First-principles data

1. AlN (aluminum nitride), V<sub>Al</sub>-Ge<sub>Al</sub> complex, charge +1, spin 3/2, about Cs symmetry, nucleus: Al with 4 N at 1.87 to 1.90 Å, 4.61 Å from the atom with the most spin: HSE06 (remark: the isotropic part lacks core polarization) isotropic ²⁷Al HFCC -9.41 MHz, b(²⁷Al) = (A<sub>∥</sub> − A<sub>iso</sub>)/2 0.32 MHz
2. α-aluminum oxide (R-3c, #167), La<sub>Al</sub>-Hf<sub>Al</sub> complex, charge +2, spin 1/2, about C1 symmetry, nucleus: Al with 6 O at 1.77 to 2.23 Å, 2.23 Å from the atom with the most spin: r2SCAN on HSE06 geometries (remark: the isotropic part lacks core polarization) isotropic ²⁷Al HFCC -15.4 MHz, b(²⁷Al) = (A<sub>∥</sub> − A<sub>iso</sub>)/2 0.35 MHz